Simulation summary

Formula & Space group & System & Theory & Remark & Highest stable charge [e] & Lowest stable charge [e] \\
\hline
germanium & - & interstitial cobalt atom (Co$_{i}$) & r2SCAN with HSE06 band edges & a lower state may be missing; this method missed its lab check & 1 & 0.00 \\
tetragonal PbTiO3 & P4mm & Zn on Ti's site & r2SCAN with HSE06 band edges & a further charge may be stable & 0.00 & -2 \\
elemental silicon & - & interstitial gold atom (Au$_{i}$) & HSE06 & a lower state may be missing; this method missed its lab check & 1 & 0.00 \\
B-niobia & C2/c, no. 15 & interstitial chlorine atom (Cl$_{i}$) & r2SCAN with HSE06 band edges & a lower state may be missing; a further charge may be stable & 5 & -1 \\
aluminium antimonide & - & interstitial fluorine atom (F$_{i}$) & HSE06 & a lower state may be missing; this method missed its lab check & 1 & -1 \\
ceria (cerium(IV) oxide) & Fm$\bar{3}$m, no. 225 & interstitial copper atom (Cu$_{i}$) & HSE06 & a lower state may be missing; a further charge may be stable; this method missed its lab check & 3 & 0.00 \\
rutile germanium oxide & - & interstitial silicon atom (Si$_{i}$) & HSE06 & a further charge may be stable; a lower state may be missing; this method missed its lab check & 4 & 0.00 \\
h-boron nitride & - & magnesium atom occupying a boron lattice site (Mg$_{B}$) & DD-RSH-CAM & this method missed its lab check & 1 & -1 \\
ferroelectric lithium metatantalate & R3c, no. 161 & yttrium atom occupying a lithium lattice site (Y$_{Li}$) & DD-RSH-CAM & a further charge may be stable & 2 & 0.00 \\
o-hafnium dioxide & Pca2$_1$, no. 29 & gold atom occupying a hafnium lattice site (Au$_{Hf}$) & DD-RSH-CAM & - & 1 & -3 \\
3C-carborundum & F$\bar{4}$3m, no. 216 & chromium atom occupying a silicon lattice site (Cr$_{Si}$) & DD-RSH-CAM & a charge may not be stable; this method missed its lab check & 0.00 & -1 \\
indium(III) antimonide & - & interstitial nitrogen atom (N$_{i}$) & HSE06 & a lower state may be missing; this method missed its lab check & 1 & 0.00 \\
InAl7N8 & Cm & Si on N's site, an ordered alloy, on the 2a site with 4 Al neighbours at a mean 1.94 Å & DD-RSH-CAM & a further charge may be stable; this method missed its lab check & 5 & -1 \\
cubic scandium(III) oxide & Ia$\bar{3}$, no. 206 & silicon atom occupying a scandium lattice site (Si$_{Sc}$), at the 24d position, 6 × O at ⟨d⟩ = 2.12 Å & HSE06 & this method missed its lab check & 1 & -1 \\
rhombohedral IGZO & R3m, no. 160 & lithium atom occupying a gallium lattice site (Li$_{Ga}$) & r2SCAN with HSE06 band edges & - & 1 & -2 \\
gallium(III) nitride & - & interstitial cobalt atom (Co$_{i}$) & DD-RSH-CAM & a lower state may be missing; a further charge may be stable; this method missed its lab check & 2 & 0.00 \\